formula  space group  system  functional  remark  theoretical band-gap energy [eV]  experimental value
Bi4SOSe2Cl4  Cm  +4.5% uniaxial strain along [001]  r2SCAN+D3(BJ)+SOC  -  1.1  -
IrCo7  Fm-3m  -  HISS  -  0.0  -
K2Ag2ThS4  C2/m  -  TASK  -  2.7  -
Cu2ZnSiS2Se2  Fmm2  at 6 GPa  HSE06  -  2.3  -
CdInGaSe2Te2  C2  at 2 GPa  AM05  -  1.0  -
KLuO2  P63/mmc  -  r2SCAN  -  4.3  -
ZrRhPt  P63/mmc  on the lattice of TiRhPt  r2SCAN  -  0.0  -
CuAu-ordered copper indium telluride  P-4m2  -  HSE12s  doubtful: the k-points may have missed a band edge, or a crossing of bands  0.9  CuInTe2 (I-42d): band gap 0.96 eV